## In7AlN6Sb2 (Pm, No. 6)
DFT-HSE06 results
theoretical band gap: 0.00 eV

## ruthenium bismuth phosphide (Ru4BiP) (P4mm, No. 99)
DFT-PBEsol results
theoretical band gap: 0.00 eV